Calculated properties

Co3LiO4 [Cmmm] by r2SCAN+U -> spontaneous magnetization 0.63 T, energetic preference for ferromagnetism over the lowest-lying alternative ordering -49 meV per magnetic atom